Simulation summary

We ran BEEF-vdW on rescaled rev-vdW-DF2 geometries on P in place of one N atom 2.4 Å below the N-terminated ε-TaN(10-11) surface (remark: the same calculation in rev-vdW-DF2 missed its lab check on pure metals) and found that its substitution energy (P taken from gaseous PH3 minus 3/2 H2, N returned to gaseous NH3 minus 3/2 H2) is 2.69 eV and its E_seg (vs. equivalent site 4.8 Å deep, negative when this site is preferred) is -0.17 eV.
When a surface O atom (bonded to Ru, and to Si of the adsorbate; 0.8 Å above the adsorbate-free surface's top heavy atom) beside reacted SiH3Cl (split into ClHSi (on O and Ru) and 2 × H (on Ru)) on (0001) face of ruthenium with 25% of its hcp hollows filled by oxygen in a 2×2 superstructure (surface coverage 0.99 nm⁻²) is calculated with r2SCAN on r2SCAN+rVV10 geometries (remark: other products may be lower), the initial-state Bader charge of O (no core hole) is -1.32 e and the final-state partial charge on O from Bader analysis, including the charge of the core hole is -0.85 e.